With HSE06, we obtain for the Al_Ga–Zn_Ga complex in monoclinic gallium oxide (charge +1, spin 1, on the Ga site with 4 O at a mean 1.84 Å and the Ga site with 6 O at a mean 2.00 Å, about C1 symmetry, nucleus: O with 3 Ga at 1.86 to 2.01 Å, 2.41 Å from the atom with the most spin) a ¹⁷O A-tensor eigenvalue of smallest magnitude of -5.45 MHz, a ¹⁷O principal hyperfine coupling constant (middle by magnitude) of -5.58 MHz, a ¹⁷O A-tensor eigenvalue of largest magnitude of -59.7 MHz and a core contribution to the ¹⁷O Fermi contact term of 15.4 MHz.
With HSE06, we obtain for Ag on Zr's site in monoclinic ZrO2 (P21/c) (charge +2, spin 1/2, about C1 symmetry, nucleus: O with 3 Zr at 2.07 to 2.13 Å, 2.67 Å from the atom with the most spin) (remark: a lower, rearranged state exists) a ¹⁷O A-tensor eigenvalue of smallest magnitude of 2.19 MHz, a ¹⁷O principal hyperfine coupling constant (middle by magnitude) of 2.46 MHz, a ¹⁷O A-tensor eigenvalue of largest magnitude of -31.1 MHz and a core contribution to the ¹⁷O Fermi contact term of 9.37 MHz.
With HSE06, we obtain for a Cr_Al center in α-alumina (charge -1, spin 2, about C1 symmetry, nucleus: O with 3 Al at 1.79 to 1.91 Å and 1 Cr at 2.04 Å, 2.04 Å from the atom with the most spin) a ¹⁷O A-tensor eigenvalue of smallest magnitude of -6.61 MHz, a ¹⁷O principal hyperfine coupling constant (middle by magnitude) of -7.08 MHz, a ¹⁷O A-tensor eigenvalue of largest magnitude of -9.65 MHz and a core contribution to the ¹⁷O Fermi contact term of 1.07 MHz.
With HSE06, we obtain for an Ir_Ti center in rutile titanium dioxide (charge +2, spin 3/2, about D2h symmetry, nucleus: O with 1 Ir at 1.90 Å and 2 Ti at 2.06 Å, 1.9 Å from the atom with the most spin, mean of 4 alike) a ¹⁷O A-tensor eigenvalue of smallest magnitude of -7.02 MHz, a ¹⁷O principal hyperfine coupling constant (middle by magnitude) of 8.36 MHz, a ¹⁷O A-tensor eigenvalue of largest magnitude of -22.0 MHz and a core contribution to the ¹⁷O Fermi contact term of 12.0 MHz.
With HSE06, we obtain for Tc on Zn's site in wurtzite ZnO (P63mc) (charge +3, spin 1, about C3v symmetry, nucleus: O with 4 Zn at 1.93 to 1.99 Å, 3.98 Å from the atom with the most spin, mean of 6 alike) a ¹⁷O A-tensor eigenvalue of smallest magnitude of -0.82 MHz, a ¹⁷O principal hyperfine coupling constant (middle by magnitude) of -0.90 MHz, a ¹⁷O A-tensor eigenvalue of largest magnitude of -1.99 MHz and a core contribution to the ¹⁷O Fermi contact term of 0.21 MHz.
Calculations on the F_O–Ta_Hf complex in HfZrO₄ (HZO) (Pc) (polar orthorhombic phase, Hf and Zr in alternate (001) planes, charge -1, spin 1/2, on the O site with 2 Hf and 2 Zr at a mean 2.19 Å, about C1 symmetry, nucleus: O with 2 Zr at 2.04 to 2.21 Å and 1 Hf at 2.11 Å, 3.56 Å from the atom with the most spin) with HSE06 (remark: this charge is never the stable one) yield a ¹⁷O A-tensor eigenvalue of smallest magnitude of -6.04 MHz, a ¹⁷O principal hyperfine coupling constant (middle by magnitude) of -6.54 MHz, a ¹⁷O A-tensor eigenvalue of largest magnitude of -14.5 MHz and a core contribution to the ¹⁷O Fermi contact term of 1.58 MHz.
With HSE06, we obtain for the La_Hf–W_Hf complex in monoclinic hafnium oxide (charge +2, spin 1/2, about C1 symmetry, nucleus: O with 3 Hf at 2.04 to 2.14 Å, 2.83 Å from the atom with the most spin) a ¹⁷O A-tensor eigenvalue of smallest magnitude of 0.16 MHz, a ¹⁷O principal hyperfine coupling constant (middle by magnitude) of 0.27 MHz, a ¹⁷O A-tensor eigenvalue of largest magnitude of -8.43 MHz and a core contribution to the ¹⁷O Fermi contact term of 2.25 MHz.
Calculations on the Hᵢ–Oᵢ complex in C-type yttrium oxide (charge 0, spin 1/2, about C1 symmetry, nucleus: O with 1 O at 2.23 Å and 4 Y at 2.25 to 2.35 Å, 2.23 Å from the atom with the most spin) with HSE06 (remark: this charge is never the stable one) yield a ¹⁷O A-tensor eigenvalue of smallest magnitude of -13.4 MHz, a ¹⁷O principal hyperfine coupling constant (middle by magnitude) of -13.9 MHz, a ¹⁷O A-tensor eigenvalue of largest magnitude of -173 MHz and a core contribution to the ¹⁷O Fermi contact term of 45.5 MHz.
Calculations on Co on Ge's site in rutile GeO2 (P42/mnm) (charge 0, spin 1/2, about D2h symmetry, nucleus: O with 1 Co at 1.87 Å and 2 Ge at 1.89 Å, 1.87 Å from the atom with the most spin, mean of 2 alike) with HSE06 yield a ¹⁷O A-tensor eigenvalue of smallest magnitude of 3.58 MHz, a ¹⁷O principal hyperfine coupling constant (middle by magnitude) of 14.0 MHz, a ¹⁷O A-tensor eigenvalue of largest magnitude of -23.3 MHz and a core contribution to the ¹⁷O Fermi contact term of 3.41 MHz.
With HSE06, we obtain for an Ir_In center in bixbyite indium oxide (charge +2, spin 1, on the In site with 6 O at a mean 2.18 Å, about Ci symmetry, nucleus: O with 1 Ir at 2.02 Å and 3 In at 2.22 to 2.28 Å, 2.02 Å from the atom with the most spin, mean of 2 alike) a ¹⁷O A-tensor eigenvalue of smallest magnitude of 1.15 MHz, a ¹⁷O principal hyperfine coupling constant (middle by magnitude) of 2.92 MHz, a ¹⁷O A-tensor eigenvalue of largest magnitude of -4.81 MHz and a core contribution to the ¹⁷O Fermi contact term of 0.55 MHz.
With HSE06, we obtain for a S_O center in MgO (magnesium oxide) (Fm-3m) (charge +1, spin 1/2, about D2h symmetry, nucleus: O with 6 Mg at 2.08 to 2.11 Å, 5.93 Å from the atom with the most spin, mean of 2 alike) a ¹⁷O A-tensor eigenvalue of smallest magnitude of 0.94 MHz, a ¹⁷O principal hyperfine coupling constant (middle by magnitude) of 1.02 MHz, a ¹⁷O A-tensor eigenvalue of largest magnitude of -4.21 MHz and a core contribution to the ¹⁷O Fermi contact term of 1.43 MHz.
Calculations on a Mn_La center in hexagonal lanthanum oxide (P-3m1) (charge +1, spin 3/2, about Cs symmetry, nucleus: O with 1 Mn at 1.76 Å and 3 La at 2.41 to 2.44 Å, 1.76 Å from the atom with the most spin) with HSE06 (remark: this charge is never the stable one) yield a ¹⁷O A-tensor eigenvalue of smallest magnitude of -7.95 MHz, a ¹⁷O principal hyperfine coupling constant (middle by magnitude) of -9.60 MHz, a ¹⁷O A-tensor eigenvalue of largest magnitude of 12.8 MHz and a core contribution to the ¹⁷O Fermi contact term of 0.03 MHz.
Calculations on the Al_Ti–F_O complex in tetragonal strontium titanate (charge +1, spin 1/2, on the O site with 4 Sr and 2 Ti at a mean 2.49 Å, about C1 symmetry, nucleus: O with 2 Ti at 1.93 to 1.99 Å and 2 Sr at 2.65 to 2.66 Å, 2.83 Å from the atom with the most spin) with HSE06 (remark: some of the distortion may be the host's own) yield a ¹⁷O A-tensor eigenvalue of smallest magnitude of -0.44 MHz, a ¹⁷O principal hyperfine coupling constant (middle by magnitude) of -0.45 MHz, a ¹⁷O A-tensor eigenvalue of largest magnitude of -15.7 MHz and a core contribution to the ¹⁷O Fermi contact term of 4.36 MHz.
With HSE06, we obtain for the La_Hf–V_O complex in HfSiO₄ (hafnium silicate) (I4₁/amd) (charge +2, spin 1/2, about C1 symmetry, nucleus: O with 1 Si at 1.65 Å and 2 Hf at 2.16 to 2.28 Å, 2.28 Å from the atom with the most spin) (remark: the defect's images may have set the spin's place) a ¹⁷O A-tensor eigenvalue of smallest magnitude of 0.44 MHz, a ¹⁷O principal hyperfine coupling constant (middle by magnitude) of 1.73 MHz, a ¹⁷O A-tensor eigenvalue of largest magnitude of -151 MHz and a core contribution to the ¹⁷O Fermi contact term of 42.8 MHz.
With HSE06, we obtain for the F_O–Hf_Si complex in α-quartz silica (charge 0, spin 1/2, about C1 symmetry, nucleus: O with 2 Si at 1.62 Å, 1.62 Å from the atom with the most spin, the higher in isotropic coupling's size of 2 such) (remark: this charge is never the stable one) a ¹⁷O A-tensor eigenvalue of smallest magnitude of -50.4 MHz, a ¹⁷O principal hyperfine coupling constant (middle by magnitude) of -51.5 MHz, a ¹⁷O A-tensor eigenvalue of largest magnitude of -102 MHz and a core contribution to the ¹⁷O Fermi contact term of 12.8 MHz.